## HfSeTe (P2/m, No. 10)
PBE+D3(BJ) results
formation energy: -1.07 eV per atom